## amorphous HfO2 with 6.7 OH per nm², reaction [C6H6N]* + LaCp3 → C5H5* + [C6H6N]La(C5H5)2 (LaCp3 = tris(cyclopentadienyl)lanthanum) at a full inhibitor layer of aniline (bound by aniline + OH* → C6H6N* + H2O; 4.2 per nm²), 1.19 nm² cell
optB88-vdW//r2SCAN+rVV10 results
remark: not checked against measurements; from a constrained structure, not a true saddle; one patch of a glass that a learned potential made; the constraint may raise the top
transition-state energy (relative to the separated reactants): 1.15 eV
activation barrier (from the adsorbed state): 2.28 eV